First-principles data

thermal ALD of Mo on Mo(111) from MoCl5, then N2H4, doses: 10 Pa for 2 s then 100 Pa for 10 s, with 5 s purges by a mean-field microkinetic model on r²SCAN+rVV10//rev-vdW-DF2 (worse than guessing on published processes) (remark: this model missed its lab check; saturation is unsure, as dense layers rebuild the surface; etching, with solid MoN favoured; that may be false, as this functional puts deposition too far uphill) => net Mo deposition per ALD cycle at 200 °C -1.0 atoms/nm²